Computed values

[r2SCAN] InSb (F-43m) with Sn replacing 6.25% of the In atoms (9.0×10²⁰ cm⁻³), periodically arranged neutral dopants, cell fixed to the undoped r2SCAN+rVV10 one (remark: not checked against measurements): spin-orbit correction to the Fermi energy measured from the conduction band minimum of the undoped host with rigid bands at the same electron density = -0.127 eV
[r2SCAN on r2SCAN+rVV10 geometries] 2H-WSe2 (P63/mmc) substitutionally doped with zirconium to 6.7×10²⁰ cm⁻³ (4.17% of the tungsten sites), regular array of neutral impurities in a bulk layered crystal clamped at its undoped r2SCAN+rVV10 lattice (remark: not checked against measurements): SOC-induced change in E_VBM − E_F (undoped host, rigid-band approximation, same hole concentration) = -0.048 eV
[r2SCAN] SiGe:Be (F-43m, [Be] = 1.5×10²¹ cm⁻³, 6.25% of the Ge sublattice), ordered alloy supercell, periodic charge-neutral doping, pristine r2SCAN lattice constants (remark: not checked against measurements): SOC-induced change in E_VBM − E_F (undoped host, rigid-band approximation, same hole concentration) = 0.057 eV
[r2SCAN] ZnTe (F-43m) with Li replacing 1.56% of the Zn atoms (2.8×10²⁰ cm⁻³), periodically arranged neutral dopants, cell fixed to the undoped r2SCAN+rVV10 one (remark: not checked against measurements): SOC-induced change in E_VBM − E_F (undoped host, rigid-band approximation, same hole concentration) = 0.095 eV
[r2SCAN] heavily doped Si (Fd-3m) with Be substituting for 1.56% of the host atoms (7.7×10²⁰ cm⁻³), host at its undoped r2SCAN lattice constants, with an ordered array of neutral impurities (remark: not checked against measurements): SOC-induced change in E_VBM − E_F (undoped host, rigid-band approximation, same hole concentration) = 0.015 eV
[r2SCAN] CdTe (F-43m) with Cu replacing 3.12% of the Cd atoms (4.5×10²⁰ cm⁻³), periodically arranged neutral dopants, cell fixed to the undoped r2SCAN+rVV10 one (remark: not checked against measurements): SOC-induced change in E_VBM − E_F (undoped host, rigid-band approximation, same hole concentration) = 0.107 eV
[r2SCAN on r2SCAN+rVV10 geometries] 2H-MoSe2 (P63/mmc) substitutionally doped with phosphorus to 3.2×10²⁰ cm⁻³ (1% of the selenium sites), regular array of neutral impurities in a bulk layered crystal clamped at its undoped r2SCAN+rVV10 lattice (remark: not checked against measurements): SOC-induced change in E_VBM − E_F (undoped host, rigid-band approximation, same hole concentration) = 0.001 eV
[r2SCAN] AlSb (F-43m) with Be replacing 3.12% of the Al atoms (5.4×10²⁰ cm⁻³), periodically arranged neutral dopants, cell fixed to the undoped r2SCAN+rVV10 one (remark: not checked against measurements): SOC-induced change in E_VBM − E_F (undoped host, rigid-band approximation, same hole concentration) = 0.132 eV